alpha-Pt2Si (100), 7.9 Å thin film by PBEsol -> surface energy 1.86 J/m2